r²SCAN+rVV10 run on CuAu-I Ga0.5Al0.5As finished: theoretical density = 4.52 g/cm^3, ΔE vs. competing phases = 4 meV atom⁻¹, cohesive energy Ec = 3.74 eV/atom
r2SCAN run on copper manganese telluride Cu2MnTe3 (space group P21/m) finished: E_f = -0.24 eV/atom